Computed values

monoclinic HfV2O6 (space group C2/m, monoclinic), (1 1 0) surface plane, 12.9 Å slab; r2SCAN+D3(BJ); ionization potential (IP): 5.23 eV